Simulation summary

According to PBEsol + spin-orbit coupling, tetragonal Te₂Y (space group P4/nmm, no. 129) has a phonon energy at 50% accumulation of the 77 K electrical resistivity of 9.3 meV.
According to DFT (r2SCAN), tetragonal As₂Ni₂Sm (space group P4/nmm, no. 129) has a phonon energy at 50% accumulation of the 77 K electrical resistivity of 9.2 meV.